Calculated properties

r2SCAN meta-GGA gives a (101) slab of PtIn2 (~11 Å thick, outermost In replaced by Ga) a work function of 4.45 eV.

r2SCAN+SOC gives Nb4B2SnAs(11-20) (P-6m2, No. 187) (6.6 Å thick film) a DOS near E_F (about ±0.2 eV) of 0.551 states/eV per atom.

r2SCAN+SOC predicts that TaNbCu2Al2 (Amm2, No. 38) (remark: doubtful: the average over energy may be far from the value at the Fermi level itself, and can even change the other way) has a DOS near E_F (about ±0.4 eV) of 0.650 states/eV per atom.

GGA-PBEsol predicts that neutral V_{Ca} in Ca2LaFeO6 (R-3, No. 148) (40-atom supercell, referenced to the pure elements) (remark: not the ground state) has a formation energy of 8.01 eV.

PBEsol+D3(BJ) gives Mg2SSe(110) (I-42d, No. 122) (8.2 Å thick film) an ionization energy of 6.35 eV.

HSE06 hybrid DFT predicts that CdZn4Te5(010) (Cm, No. 8) (8.7 Å thick film) has a calculated E_g^dir of 2.554 eV.

GGA-PBEsol gives a neutral Cu vacancy in Cu2SiSe4 (I-42m) (35-atom cell, from the pure elements) a formation energy of 1.23 eV.

HSE06 hybrid DFT gives neutral V_{N} (site 2 of 4) in Ga3AlN2Sb2 (P1, No. 1) (calculated in a cell of 32 atoms) a DOS near E_F (about ±0.4 eV) of 0.160 states/eV per atom.

When bulk PdTe (NiAs type, P63/mmc) is measured, the band gap is 0 eV (a metal, no gap). HSE03 predicts that NiAs-type palladium monotelluride(10-10) (3.6 Å thick film) has a calculated electronic band gap of 0.00 eV.

HSE06 hybrid DFT gives AuZn5(010) (P21/m, No. 11) (12.0 Å thick film) (remark: doubtful: it includes the strain energy of another functional's geometry) a γ_surf of 0.95 J/m^2.

WC gives a (110) film of IrIn2 (about 9 Å thick, with Sn for the outermost In) (remark: doubtful) a DOS near E_F (about ±0.2 eV) of 0.561 states/eV per atom.

HISS gives Ir5Ge7 (I4mm, No. 107) a DOS near E_F (about ±0.4 eV) of 0.299 states/eV per atom.

HSE06 hybrid DFT gives sodium tetrathiotantalate(100) (I-42m, No. 121) (12.3 Å thick film) an EA of 3.01 eV.

rVV10 predicts that a two-dimensional structure of WMoSeTe3 (Pmn21, No. 31) (1-layer-thick film) has an E_form of -0.08 eV per atom.

DFT-LDA predicts that Zr substituting for Ta in HfTaC2 (R-3m) (1 in 7) has a DOS near E_F (about ±0.4 eV) of 0.263 states/eV per atom.

HSEsol predicts that the (110) surface of Ag2Cu3Al8 (Cmmm) (13.7 Å film) has a DOS near E_F (about ±0.2 eV) of 0.274 states/eV per atom.

r2SCAN+D3(BJ) predicts that InGaNAs (R3m, No. 160) has a calculated electronic band gap of 0.00 eV.

r2SCAN meta-GGA gives a two-dimensional structure of ZrSnPtS6 (Cm, No. 8) (2 layers thick) a calculated E_g^dir of 1.750 eV.

GGA-PBEsol gives Co6NiAgCu4 (Cm, No. 8) a bulk modulus B_0 of 191 GPa.

r2SCAN meta-GGA predicts that Cd_{Sb} (site 2 of 3) in Ba2Rh3PdSb4 (C222, No. 21) (sublattice concentration 1/12) has a DOS near E_F (about ±0.4 eV) of 0.614 states/eV per atom.

HSE06+D3(BJ) gives Bi2Se2ClI (P3m1) a calculated largest energy gap near the Fermi level of 1.579 eV and a calculated HOMO-LUMO energy gap ΔE_HL of 1.579 eV.

DFT-LDA predicts that neutral Pb_{i} in K2PbCr2O8 (R-3m, No. 166) (26-atom supercell, referenced to the pure elements) (remark: doubtful: it includes the strain energy of another functional's geometry) has a formation energy of 3.88 eV.

r2SCAN meta-GGA gives Sb_{Ge} (next to 3 Ge and 1 Si) in SiGe (Cmc21, No. 36) (sublattice concentration 1/18) an energy of substitution of 0.85 eV.

BLYP predicts that the (010) surface of BiInSe3 (Pnma) (8.2 Å film) (remark: doubtful: it includes the strain energy of another functional's geometry) has a γ_surf of 0.15 J/m^2.